Computed values

HSE06 on r²SCAN geometries run on amorphous InGaZnO_x (In/Ga/Zn molar ratio 2/1/2), O atom (bonded to 1 In, 1 Ga and 1 Zn at 1.85 to 2.07 Å), defect-free, melt-quenched sample 6 (remark: such values missed their lab check; a learned potential made the glass) finished: ¹⁷O quadrupole coupling C_Q (eQV_zz/h) = 5.40 MHz
HSE06 on r²SCAN geometries run on amorphous InZnO_x (In/Zn = 5/1), O atom (neighbours Zn at 1.92 Å (which has 4 O), In at 2.05 Å (5 O), In at 2.12 Å (5 O); 2.47 Å from the defect) at an O vacancy (charge +2; the missing O was bonded to 3 In; nearest metals In at 2.2 Å, In at 2.4 Å, In at 2.7 Å, Zn at 2.9 Å and In at 3.4 Å) (remark: such values missed their lab check; a learned potential made the glass; the sign means little, as η is near 1) finished: ¹⁷O quadrupole coupling C_Q (eQV_zz/h) = 2.96 MHz, ηQ = 0.89
r²SCAN+rVV10 on r²SCAN geometries run on clean Si(100) surface with the p(2×2) buckled-dimer reconstruction, one impact of a neutral 25 eV F atom, at normal incidence, lateral offsets 1.79 Å from Si at the top and 0.84 Å from Si 1.4 Å down from the top, surface at 0 K (remark: not checked against measurements; not converged with the k-mesh; one trajectory, not a mean) finished: lasting ΔE: relaxed slab with F and whatever it lost, at rest, minus pristine slab and free F = -1.71 eV
r²SCAN with HSE06 band edges run on Al2MgO4 spinel [Fd-3m, cubic], iridium at the magnesium position (IrMg) (remark: spin-orbit coupling matters here, and is left out; less sure for a partly filled d or f shell; an unsure finite-size correction; the host's gap may be too narrow) finished: (3+/2+) level relative to the valence band maximum = 1.28 eV, (3+/2+) level's depth below the conduction band minimum = 5.90 eV, (2-/3-) level relative to the valence band maximum = 6.51 eV, (2-/3-) level's depth below the conduction band minimum = 0.68 eV